rev-vdW-DF2//r2SCAN+rVV10 predicts that MoF6 adsorbed on a full inhibitor layer of acetic acid (bound by AcOH + OH* → C2H3O2* + H2O; 3.4 per nm²), less one molecule per cell, on amorphous SiO2 with 4.1 OH/nm² (1.45 nm² cell) (remark: not checked against measurements; one patch of a glass that a learned potential made; the slab has a lower form) has an energy of molecular adsorption, with negative values meaning bound of -0.09 eV.